DFT results

HSE06+D3 run on mercuric chloride (HgCl2) in Pnma, no. 62, +4.5% (100) biaxial strain, out-of-plane dimension fixed finished: average nearest-neighbour interatomic distance = 2.287 Å, smallest first-neighbour distance of mercury = 2.285 Å, longest center-to-vertex distance in the Hg coordination polyhedron = 2.290 Å